K2PbSSe in P21/m, No. 11 was studied in PBEsol, where its bulk modulus equals 15 GPa.
MnCo5Ni4 in Pmmm was studied in SevenNet-0 (machine-learned potential), where its shear modulus (Hill average) equals 56.86 GPa, its Young's modulus (Hill average) equals 147.6 GPa, its highest zone-centre vibration of the computed cell equals 272.5 cm⁻¹, its Poisson's ratio (Hill average) equals 0.298, its longitudinal speed of sound in a polycrystal equals 4.679 km/s and its transverse speed of sound in a polycrystal equals 2.509 km/s.